Calculated properties

1. free-standing (101) slab of polar orthorhombic (Pca21) Hf₀.₅Zr₀.₅O₂ with 8 cation layers, polar axis c, Hf and Zr in alternate planes, with 1 × (3 O replaced by 2 N) on each face per 37 Å² cell, faces named by its polarization as cut: r2SCAN+rVV10 (remark: not checked against measurements; the film left that phase as it relaxed, and what it became depends on the search) avg. bond length (cation layer no. 7 from the +P surface) 2.152 angstrom, avg. bond length (cation layer no. 8 from the +P surface) 2.056 angstrom